| Compound | System | Method | Remark | Average absolute nuclear quadrupole coupling constant C_Q of ⁶⁷Zn across all sites [MHz] | Mean zinc-67 quadrupolar coupling magnitude C_Q for the 23 atoms with 4 oxygen nearest neighbours [MHz] |
|---|---|---|---|---|---|
| amorphous Ga-Zn oxide (Ga:Zn = 2:1) | 24 Zn atoms, defect-free, quenched sample 4 | HSE06 on r2SCAN geometries | such values missed their lab check; a learned potential made the glass | 20.1 | 19.1 |